With r2SCAN meta-GGA, we obtain for the polar Pca2₁ phase of Hf$_{0.5}$Zr$_{0.5}$O$_2$ with 9.38 cat.% Sc and 9.38 cat.% P (unstressed, one Hf$_{13}$Zr$_{13}$Sc$_3$P$_3$O$_{64}$ special quasi-random structure, single-domain, long axis labelled 1, positive 3 along the polarization relative to the fluorite parent phase) (remark: not checked against measurements) a C$_{44}$ of 68 GPa, a C$_{55}$ of 48 GPa and a C$_{66}$ of 74 GPa.

With HSE06 on r2SCAN geometries, we obtain for an O atom (bonded to 1 Ga and 2 Zn; to 1 Ga and 3 Zn without the defect; 3.02 Å from the defect) at an O vacancy holding one H (charge +1; as H on metal; the missing O was bonded to 4 Zn; nearest metals Zn at 2.0 Å, Zn at 2.0 Å, Zn at 2.9 Å, Zn at 2.9 Å and Zn at 3.3 Å) in amorphous In-Ga-Zn oxide (In:Ga:Zn = 1:3:6) (remark: such values missed their lab check; a learned potential made the glass) a ¹⁷O quadrupolar coupling constant C_Q of 3.59 MHz.

With GGA-PBEsol, we obtain for the band of the Si-O stretch of OH bonded to Mo and Si (one mode per cell) at the reacting site before the step O-H* + O-MoCl4* → (O)2MoCl3* + HCl (earlier: MoCl5 binds at O-H and loses Cl as HCl) on amorphous SiO$_2$ with 4.1 OH/nm² (computational cell 1.5 nm² in area) (remark: not checked against measurements; one small patch, and a learned potential made the glass; less sure, as it couples to atoms that were held) an I$_{IR}$ per cell (E ⊥ surface) of 52 km/mol.

With HSE06 hybrid DFT, we obtain for a defect pair of an aluminum vacancy defect and a gallium substitutional on aluminum (VAl–GaAl) in corundum (alumina) (charge -1, spin 1, about C1 symmetry, nucleus: O with 3 Al at 1.87 to 1.99 Å, with the most spin) a ¹⁷O A-tensor eigenvalue of smallest magnitude of 35.4 MHz, an oxygen-17 hyperfine interaction tensor eigenvalue with the middle absolute value of 35.5 MHz, a largest-magnitude principal value of the ¹⁷O hyperfine tensor of -151 MHz and a core correction A$_{1c}$ to the ¹⁷O Fermi-contact hyperfine coupling of 52.1 MHz.